{"formula": "rutile HfO2", "xc": "DFT (r2SCAN)", "formation energy [eV/atom]": -3.79, "measured": "HfO2 (phase not stated): formation enthalpy = -1110 kJ/mol, or -3.85 eV/atom"}
{"formula": "palladseite (Pd17Se15)", "xc": "DFT (r2SCAN)", "formation energy [eV/atom]": -0.38}
{"formula": "KSi2P3", "sg": "P-4m2, no. 115", "xc": "DFT (r2SCAN)", "formation energy [eV/atom]": -0.29}
{"formula": "Hf12N13", "sg": "I4/m, no. 87", "xc": "DFT (r2SCAN)", "formation energy [eV/atom]": -1.90}